Computed values

According to r²SCAN+rVV10, Sr3(BO3)2 (strontium orthoborate) in R-3c has a shear modulus G of 32 GPa and a Young's modulus of 87 GPa.
According to r2SCAN, Ca2Pt4GaGe3 in P-4m2 has an atomic volume of 19 Å^3/atom.
According to r²SCAN+D4, SSiTe in P21/c has a ρ of 3.52 g/cm3 and a signed distance to the hull of all other phases (positive above) of 26 meV per atom.
At the r2SCAN level, Ce2Cu9Mn3P7 in P-6 (remark: the magnetic order is undecided) shows a highest magnetic moment on any atom of 3.91 μ_B, a saturation magnetisation μ_0M_s of 0.00 T, a magnitude of the spin polarization at the Fermi level of 0.00 % and an energy gain of the FM state over the most stable alternative spin configuration of -89 meV per magnetic atom.
According to r2SCAN, Mn3N8Sr8 in C2/m has a magnetization M of 0.1 μ_B/atom.
At the r²SCAN+rVV10 level, Sc2MgO in P63/mmc shows a weighted surface energy of the Wulff shape of 1.26 J m-2, a Wulff area ratio A_{hkl}/A_total for the dominant form of 49 %, a flatness of the equilibrium crystal habit of 1, an elongation of the equilibrium crystal shape of 1.08, a particle sphericity from the Wulff construction of 0.96 and a ΔEf (5 nm particle) of -1.425 eV per atom.
At the r2SCAN level, Sc7ZrB24O48 in P1 shows a ρ of 2.62 g/cm3, a signed distance to the hull of all other phases (positive above) of 62 meV per atom and an E_coh of 6.83 eV per atom.
According to PBEsol, Rh3Sr2Zn in R-3m has a shear modulus G of 39 GPa and a Young's modulus of 103 GPa.